At the LDA level, barium-doped Hf0.5Zr0.5O2 in the polar Pca2_1 phase, Ba on 6.25% of cation sites with compensating V_O on 3.12% of O sites ((001) film at 0% biaxial strain, one quasi-random Hf15Zr15Ba2O62 cell) (remark: not checked against measurements) shows an average low-frequency dielectric constant at constant strain of 23.3, a static relative permittivity εr along the film normal at constant strain of 25.3, a mean optical dielectric constant of 5.27, a static dielectric constant for E ∥ a (long axis), clamped cell of 21.1, a static dielectric constant along b at fixed strain of 23.6 and an ε33^S (static, polar axis c) of 25.3.